* NbPt4Se8Te2 in P3m1, 0.5 GPa: MS0 density of states N(E) averaged over approximately E_F ± 0.4 eV 0.303 states/eV per atom